First-principles data

LAK on r2SCAN geometries run on amorphous InGaZnO₄ (a-InGaZnO₄), O atom (bonded to 2 In and 2 Zn; to 1 In, 1 Ga and 1 Zn without the defect; 1.63 Å from the defect) at an O vacancy (charge +2; the missing O was bonded to 3 In and 1 Zn; nearest metals In at 2.1 Å, Zn at 2.2 Å, In at 2.4 Å, In at 2.9 Å and Ga at 3.0 Å) (remark: such values missed their lab check; a learned potential made the glass; the sign means little, as η is near 1) finished: quadrupole coupling C_Q of ¹⁷O = 2.50 MHz